{"formula": "amorphous HfO2 with 6.7 OH groups/nm²", "case": "C atom (bonded to 2 H, C and I) of intact adsorbed EtI, 0.84 nm⁻² coverage", "xc": "PBEsol ΔSCF on r2SCAN+rVV10 geometries", "remark": "not checked against measurements; one small patch, and a learned potential made the glass", "core-level C 1s binding-energy shift (relative to C bonded to 2 H, C and I in gaseous EtI) [eV]": -1.42}
{"formula": "bare GaN(10-10)", "case": "C atom (in CH3; bonded to 3 H, and to Ga of the surface) of reacted SiMe3Cl (split into C2H6ClSi (on Ga and N) and CH3 (on Ga)), coverage 1.01 per nm²", "xc": "r2SCAN ΔSCF on r2SCAN+rVV10 geometries", "remark": "not checked against measurements; other products may be lower", "C 1s core-level shift with respect to C bound to 3 H and Si in gaseous trimethylchlorosilane [eV]": -1.68, "initial-state part of the C 1s shift (relative to C bonded to 3 H and Si in gaseous SiMe3Cl) [eV]": 0.16, "final-state (screening) part of the C 1s shift (relative to C bonded to 3 H and Si in gaseous SiMe3Cl) [eV]": -1.84}
{"formula": "dehydrated a-SiO2 (strained, exposed Si sites, 1.4 free OH nm⁻²)", "case": "C atom (in C4H10Al; bonded to 2 H, C and Al; one of 2 alike) of reacted AlEt3 (split into C4H10Al (on O) and C2H5 (on Si)), 0.69 nm⁻² coverage", "xc": "r2SCAN ΔSCF on r2SCAN+rVV10 geometries", "remark": "not checked against measurements; one small patch, and a learned potential made the glass; the surface is metastable, as it has a lower form; other products may be lower", "ΔEB(C 1s) with C bonded to 2 H, C and Al in gas-phase AlEt3 as zero [eV]": -0.20, "initial-state part of the C 1s shift (relative to C bonded to 2 H, C and Al in gaseous AlEt3) [eV]": 0.56, "final-state (screening) part of the C 1s shift (relative to C bonded to 2 H, C and Al in gaseous AlEt3) [eV]": -0.76}
{"formula": "clean Ir(111)", "case": "C atom (in C6H5CoO; bonded to O and Co, and to Ir of the surface) of the adsorbed product of the step CoCp(CO)2 → Co(C5H5)(CO)* + CO*, 0.98 nm⁻² coverage", "xc": "PBEsol ΔSCF on r2SCAN+rVV10 geometries", "remark": "not checked against measurements; the product may have lower forms", "XPS chemical shift of C 1s from C bonded to O and Co in gas-phase cyclopentadienylcobalt dicarbonyl, with the work function of the surface before adsorption added [eV]": -1.48}
{"formula": "distorted form of the adsorbate-free c-TaN(100) surface", "case": "C atom (in CF2; bonded to 2 F, and to Ta of the surface) of reacted CF4 (split into CF2 (on Ta) and 2 × F (on Ta)), 0.65 nm⁻² coverage", "xc": "RPBE ΔSCF on r2SCAN+rVV10 geometries", "remark": "not checked against measurements; the thin slab distorts; the surface is metastable, as it has a lower form; the slab is probably too thin, so it may be 0.4 eV off; other products may be lower", "C 1s CLS relative to C coordinated to 4 F in an isolated CF4 molecule, with the pre-adsorption surface work function added [eV]": -12.02}
{"formula": "bare TiN(100)", "case": "C atom (bonded to 3 H and N; one of 2 alike) of intact adsorbed 1,3-dimethylimidazol-2-ylidene, coverage 0.86 per nm²", "xc": "r2SCAN ΔSCF on r2SCAN+rVV10 geometries", "remark": "not checked against measurements; the hole is probably overscreened in this small cell", "core-level C 1s binding-energy shift (relative to C bonded to 3 H and N in gaseous IMe, after adding the adsorbate-free surface's work function) [eV]": -1.36, "final-state (screening) part of the C 1s shift (relative to C bonded to 3 H and N in gaseous IMe, after adding the adsorbate-free surface's work function) [eV]": -2.42}
{"formula": "clean Mo(110)", "case": "C atom (in C2H5N; bonded to 2 H and N, and to 3 Mo of the surface) of the adsorbed product of the step NMe2* → MeN=CH2* + H* (earlier: NMe2 is adsorbed alone), 0.89 nm⁻² coverage", "xc": "RPBE ΔSCF on r2SCAN+rVV10 geometries", "remark": "not checked against measurements; the product may have lower forms", "core-level C 1s binding-energy shift (relative to C bonded to 3 H and N in gaseous HNMe2, after adding the adsorbate-free surface's work function) [eV]": -1.96}
{"formula": "1 ML H(fcc)/Ru(0001)", "case": "C atom (in C6H16N, which has no bond to the surface; bonded to 2 H, N and C; one of 3 alike) of reacted NEt3 (turned into C6H16N (with H from the slab, with no bond to the surface)), 0.99 nm⁻² coverage", "xc": "r2SCAN ΔSCF on r2SCAN+rVV10 geometries", "remark": "not checked against measurements; other products may be lower; the hole is probably overscreened in this small cell; a charge-transfer final state, so the main line may lie higher", "core-level C 1s binding-energy shift (relative to C bonded to 2 H, N and C in gaseous NEt3, after adding the adsorbate-free surface's work function) [eV]": 1.75, "final-state (screening) part of the C 1s shift (relative to C bonded to 2 H, N and C in gaseous NEt3, after adding the adsorbate-free surface's work function) [eV]": -1.44}